When Ba₂Sc₂B₄O₁₁ in P1̄ is calculated with PBE0, the calculated band-gap energy is 7.01 eV.
We ran DFT-HSE06 on Sr₂Li₄SbTe₂Br in P3m1 and found that its calculated band-gap energy is 1.04 eV.
We ran DFT-HSE06 on VRbF₆ in R3̄ and found that its calculated band-gap energy is 5.14 eV.
We ran r²SCANh on Ag₃AsSe₄ in I4̄2m and found that its calculated band-gap energy is 0.68 eV.
We ran DD-RSH-CAM with spin-orbit coupling on InBaGe₄N₇ in P6₃mc and found that its calculated band-gap energy is 3.22 eV.
We ran r²SCAN+rVV10 on AuMgTe₂ in P3̄m1 and found that its calculated band-gap energy is 0.00 eV.
When Pb₈CdB₆O₁₈ in R3̄ is calculated with DFT-HSE06, the calculated band-gap energy is 4.05 eV.
We ran DD-RSH-CAM with spin-orbit coupling on GaCsSe₂ in C2/c and found that its calculated band-gap energy is 4.55 eV.
When NiCs₂SiTe₄ in C2/c is calculated with DFT-HSE06, the calculated band-gap energy is 1.88 eV.
When W₂Sb in I4/mmm is calculated with DFT-r2SCAN, the calculated band-gap energy is 0.00 eV.
We ran DFT-HSE06 on ZnAc₂O₄ in Pnma and found that its calculated band-gap energy is 3.85 eV.
When VMoO5 in Pnma is calculated with DFT-HSE06, the calculated band-gap energy is 2.08 eV. In the lab, VMoO5 (P4/n) shows an optical gap of 0.9 eV (direct allowed plot, lower of two edges, photoacoustic spectroscopy).
When Al₂TmGe₂ in P6₃/mmc is calculated with DFT-r2SCAN (remark: 4f levels left out), the calculated band-gap energy is 0.00 eV.
We ran DFT-HSE06 on KCuPtS3 in P63/mcm and found that its calculated band-gap energy is 1.56 eV.
We ran DFT-HSE06 on Ru₂SrBa₂KO₉ in P6₃/mmc and found that its calculated band-gap energy is 0.00 eV.
We ran DFT-HSE06 on GaFeSi in Pmmm and found that its calculated band-gap energy is 0.00 eV.
When BeMgK₂P₂ in Ibam is calculated with HSE06 with spin-orbit coupling, the calculated band-gap energy is 2.41 eV.
We ran DFT-HSE06 on Lu₂Si₄CN₆ in P2₁/c and found that its calculated band-gap energy is 4.58 eV.
When Sr3CaO4 in Pm-3m is calculated with r²SCAN+rVV10, the calculated band-gap energy is 3.77 eV.
When LiCuMgSnS4 in Pc is calculated with DFT-HSE06, the calculated band-gap energy is 2.24 eV.
When β-Ca₂SiO₄ in P2₁/c is calculated with DFT-HSE06, the calculated band-gap energy is 6.64 eV.
When Ta₂RbO₅F in I4̄m2 is calculated with DFT-HSE06, the calculated band-gap energy is 5.16 eV.
When Ru2SnTe in Pmn21 is calculated with r²SCAN+rVV10, the calculated band-gap energy is 0.00 eV.
We ran DFT-HSE06 on FeNi₂SbO₆ in R3 and found that its calculated band-gap energy is 3.51 eV.
When Ti₇PbSi₁₆O₄₈ in P2 is calculated with r²SCANh, the calculated band-gap energy is 4.51 eV.
When Cr₂Rb₂O₇ in C2/c is calculated with DFT-HSE06, the calculated band-gap energy is 4.32 eV.
We ran DFT-HSE06 on Aurivillius-phase W₂Bi₂O₉ in Pbcn and found that its calculated band-gap energy is 3.77 eV. When W2Bi2O9 (aurivillius-like) is measured, the band gap is 3.0 eV.
When BeAl2O4 in Imma is calculated with DFT-r2SCAN, the calculated band-gap energy is 5.62 eV. Measurements on BeAl2O4 (Pnma) find a band gap of 9.0 eV (approximate value).
We ran DD-RSH-CAM with spin-orbit coupling on Zn₃MgTeS₃ in P3m1 and found that its calculated band-gap energy is 1.73 eV.
We ran DFT-HSE06 on TiHfPt₂Ba₄O₁₂ in R3m and found that its calculated band-gap energy is 4.01 eV.
We ran HSE06 with spin-orbit coupling on BeCu₂GeSe₄ in I4̄ and found that its calculated band-gap energy is 1.33 eV.
We ran DFT-HSE06 on GeSiO4 in P3121 and found that its calculated band-gap energy is 6.45 eV.